r2SCAN+rVV10 with HSE06 band edges gives a Zn-on-Mg substitution (Zn_{Mg}) in CdMg3Te4 (P-43m) (ordered alloy, under the most favorable growth conditions for the defect, Δμ_Zn = -0.04 eV and Δμ_Mg = -1.02 eV relative to the elemental phases) (remark: not checked against measurements) a defect formation energy of the +2 charge state for E_F at the valence band edge of 0.51 eV, a defect formation energy of the 0 charge state for E_F at the valence band edge of 0.10 eV, a defect formation energy of the -1 charge state for E_F at the valence band edge of 3.73 eV and a midgap formation energy of 0.10 eV.